| crystal | space group | case | functional | remark | ΔE_f [eV] |
|---|---|---|---|---|---|
| CuCsAs | C2/m, no. 12 | neutral arsenic vacancy defect (VAs), 36-atom supercell, elemental reference states | HSE06 hybrid DFT | doubtful: it includes the strain energy of another functional's geometry | 1.13 |
| Al9CuMo2 | P312, no. 149 | neutral copper-on-molybdenum antisite defect (CuMo) (next to 9 Al and 3 Cu), 36-atom supercell, elemental reference states | DFT (PBEsol) | - | 0.05 |
| CuRhIrBa | R3m, no. 160 | neutral copper vacancy defect (VCu), 32-atom supercell, elemental reference states | DFT (PBEsol) | - | 1.10 |
| NiMo2Ti3 | P4/mmm, no. 123 | neutral nickel vacancy defect (VNi), 24-atom supercell, elemental reference states | PET-OMat-S (machine-learned potential) | - | 2.14 |